Within vdW-DF2, the (001) surface of Mg2GeO4 [Fddd] (10.8 Å film) is found to have a calculated minimum direct band gap of 2.898 eV. When Mg2GeO4 (spinel, Fd-3m) is measured, the optical gap is 5.1 eV (film, spectroscopic ellipsometry).
Within HSE, ordered Mg0.875Zn0.125 [P3m1] is found to have a mean density of states in a window of roughly ±0.4 eV centred on EF of 0.300 states/eV per atom.
Within GGA-PBEsol, ScPd6Sn2 [P-62m] (remark: without LO-TO splitting) is found to have a highest Γ-point phonon frequency of 257 cm^-1.
Within r²SCAN, Ag6SnSO8 [I41/amd] is found to have a density of 6.606 g/cm^3, a mean nearest-neighbor separation of 1.916 Å, a unit-cell parameter a of 7.079 Å, a c lattice constant of 18.58 Å and an average distance d_avg from Sn to the 4 nearest atoms of 1.964 Å.
Ta substituting for U in U3Sb4 [I-43d] (1 in 12) was studied in PET-OMat-S (machine-learned potential), where its substitution energy E_sub equals 1.4 eV.
A neutral vacant F site in MnS2O6F2 [P-3] (simulation box of 33 atoms) was studied in r²SCAN (remark: doubtful: the result may have an error that comes from the set-up or the analysis), where its largest local magnetic moment (spin contribution) equals 4.233 μB.
M'-LuTaO4 [P2/c] was studied in vdW-DF2, where its calculated max. energy gap near EF equals 4.023 eV and its calculated electronic gap between occupied and empty levels equals 4.023 eV.
Within HSE, a Bi-on-Te substitution (site 1 of 2) in NbW3Se6Te2 [P3m1] (1-in-6 replacement) (remark: doubtful: it includes the strain energy of another functional's geometry) is found to have a substitution energy E_sub of 1.9 eV.
A Pb-on-Sn substitution in ζ′-Au5Sn (1-in-4 replacement) was studied in r²SCAN (remark: doubtful: the k-mesh, or the interpolation on it, may be too coarse), where its unit-cell parameter a equals 5.183 Å and its c lattice constant equals 14.42 Å.
A Nb-on-Ta substitution in TaSn3S7Se [P3m1] (1-in-4 replacement) was studied in optB88-vdW (remark: doubtful: it includes the strain energy of another functional's geometry), where its substitution energy E_sub equals 0.0 eV.
Within r²SCAN, a (10-11)-oriented Hf2Zr3N4 surface [P-3m1] (d_slab = 10.9 Å) is found to have an E_vac − EF of 3.4 eV.
Within GGA-PBEsol, Mo5Pt4 [I4/mmm] is found to have a calculated bandgap energy of 0.0 eV.
Within EAM (force field), PdPt3Cu4 [Im-3m] is found to have a volume of 13 Å³ per atom.
A neutral vacant vanadium site in Ca2VO3 [Immm] (36-atom supercell, elemental reference states) was studied in vdW-DF2 (remark: doubtful: it includes the strain energy of another functional's geometry), where its formation enthalpy equals -0.1 eV.
Within HSE, a neutral vacant As site (4-fold site) in LaCoAs2 [I4/mmm] (32-atom supercell, elemental reference states) (remark: doubtful: it includes the strain energy of another functional's geometry) is found to have a formation enthalpy of 0.5 eV.
Within LAK, a sheet of AsO2 is found to have an ionization potential of 9.0 eV.
Within GGA-PBEsol, a neutral W antisite on the Ta site (3-fold site) in Ta2NbWC3 [R3m] (28-atom supercell, elemental reference states) is found to have a formation enthalpy of 0.7 eV.
Within r²SCAN, a (11-20)-oriented InBSb2 surface [P3m1] (d_slab = 4.0 Å) is found to have an electron affinity χ of 4.2 eV.
Within r²SCAN, a neutral Al antisite on the Pt site in TaPtAl [F-43m] (simulation box of 24 atoms) is found to have a mean outward relaxation of the nearest neighbours around the defect of 0.028 Å and a max. displacement of host atoms of 0.051 Å.
Within GGA-PBEsol, a (100)-oriented ordered In0.6Ga0.4Te0.6Se0.4 surface [I4/mmm] (d_slab = 4.2 Å) is found to have an E_vac − EF of 4.7 eV.
Within r²SCAN, ScAuCuGa [F-43m] is found to have a volume of 16 Å³ per atom.
Within GGA-PBEsol, a Ge-on-As substitution in Cu5SnAs [P4/mmm] (1-in-4 replacement) is found to have a substitution energy E_sub of 0.1 eV.
Within SCAN+rVV10, MoPbO4 [I41md] (remark: doubtful: it includes the strain energy of another functional's geometry) is found to have an excess enthalpy over a mechanical mixture of P42/mnm PbO2 and P42/mnm MoO2 of -184.0 meV atom⁻¹.
Within optB86b-vdW, Hf2N [P-3m1] (remark: doubtful: it includes the strain energy of another functional's geometry) is found to have a ΔEf of -1.4 eV per atom.